compound, case, functional, remark, shortest Ge-S distance (Ge with 5 neighbors) [Å], longest Ge-S distance (Ge with 5 neighbors) [Å]
an SnS-type monolayer of GeS, "at +2% strain along the armchair axis with the other axis held, relaxed from a polar start", r2SCAN+rVV10, not checked against measurements, 2.41, 3.56